Simulation summary

Task: estimate the r²SCAN result for In2Ga3As3Sb2 in R3m.
Answer: formation energy -0.29 eV per atom

Task: estimate the BEEF-vdW result for TiNbMoRu in F-43m.
Answer: formation energy -0.35 eV per atom